F-terminated m-HfO2(-111) (18.3 F nm⁻²), N atom (bonded to 2 C and Zr, and to Hf of the surface) of intact adsorbed ZrCp(NMe2)3, at a coverage of 0.76/nm² by r2SCAN ΔSCF on r2SCAN+rVV10 geometries (remark: its lab check passed, but had no case like this; the surface is metastable, as it has a lower form; partly dissociated, with a bond stretched by over 18%; a bond of the surface opens) => N 1s binding energy (referenced to the vacuum level of the adsorbate-free surface, calibrated to one measured line) 405.41 eV
β-Si3N4 (10-10) surface without adsorbates, surface N atom (bonded to 3 Si; 2.0 Å below the adsorbate-free surface's top heavy atom; N-Si 1.75 to 1.77 Å; one of 2 alike) beside intact adsorbed SiMe3(NMe2), at a coverage of 0.76/nm² by HSE06 ΔSCF on r2SCAN+rVV10 geometries (remark: its lab check passed, but had no case like this; a bond of the surface opens) => N 1s binding energy (referenced to the vacuum level of the adsorbate-free surface, calibrated to one measured line) 403.30 eV, ΔBE(N 1s) vs. the substrate peak -0.29 eV
AlN(10-10), with one NH2 on each top Al and one H on each top N, N atom (in C2H8AlN2; bonded to 2 H and N; accepting an H bond from N) of the adsorbed product of the step N-AlEt2* + N2H4 → N-AlEt(NHNH2)* + C2H6 (earlier: AlEt3 monomer binds at N-H and loses Et as C2H6), coverage 1.08 per nm² by PBEsol ΔSCF on r2SCAN+rVV10 geometries (remark: its lab check passed, but had no case like this; the product may have lower forms) => N 1s binding energy (referenced to the vacuum level of the adsorbate-free surface, calibrated to one measured line) 404.04 eV, ΔBE(N 1s) vs. the substrate peak 3.10 eV
amorphous InGaZnO4 surface at a coverage of 6.9 OH per nm², N atom (in C12H29N3Ta; bonded to 2 C and Ta) of the adsorbed product of the step O-H* + Ta(NtBu)(NEt2)3 → O-Ta(NtBu)(NEt2)2* + HNEt2, at a coverage of 0.86/nm² by PBEsol ΔSCF on r2SCAN+rVV10 geometries (remark: its lab check passed, but had no case like this; one small patch, and a learned potential made the glass; the surface is metastable, as it has a lower form; the product may have lower forms) => N 1s binding energy (referenced to the vacuum level of the adsorbate-free surface, calibrated to one measured line) 402.39 eV